Computed values

formula; space group; case; method; result
Zr₂NiP₂ (101̄0) surface; P6₃/mmc, no. 194; 13.0 Å slab; hybrid DFT (HSE06); calculated band gap 0.0 eV
MgNi₄P₂ (112̄0) surface; R3̄m, no. 166; 9.4 Å slab; r2SCAN+rVV10; surface energy 1.8 J/m²
K₂AuI₂Br₃; P1, no. 1; -; hybrid DFT (HSE06); "density 4.026 g/cm³; mean distance to the nearest neighbour 2.821 Å; lattice constant a 6.627 Å; lattice constant b 7.160 Å; lattice constant c 8.015 Å; mean distance from I to its nearest neighbour 2.891 Å"
CaZn₇O₈; P3m1, no. 156; Hg_Zn defect (site 3 of 3), 7.14% Hg-doped; DD-r2SCANH; "calculated widest gap near the Fermi level 2.812 eV; calculated gap between filled and empty levels 2.812 eV"
CdHgSeTe; R3m, no. 160; Li_Cd defect, 14.3% Li-doped; DFT (PBEsol); calculated gap between filled and empty levels 0.000 eV
Nb6Mo5Al; Immm; -; DFT (r2SCAN); density of states within about 0.4 eV of the Fermi level 0.616 states/eV per atom
LaScMn6Rh6P8; P-6m2; -; DFT (PBEsol); "density of states within about 0.4 eV of the Fermi level 0.643 states/eV per atom; spin polarisation near the Fermi level -13.62 %; largest spin moment on one atom 0.973 μB; energy of mixing from ScMn3Rh3P4 and LaMn3Rh3P4 in the P-6m2 structure 3.478 meV/atom"
CoPd₂ (001) surface; Immm, no. 71; 8.1 Å slab; BLYP; "density of states within about 0.2 eV of the Fermi level 1.240 states/eV per atom; spin polarisation near the Fermi level -78.87 %; largest spin moment on one atom 2.011 μB"